Computed values

Cs3CaV2O8 (space group C2/m) by DFT (r2SCAN) => atomic volume 19 Å³/atom
MgZrPt2Sb2 (space group I-42d) by DFT (r2SCAN) => atomic volume 21 Å³/atom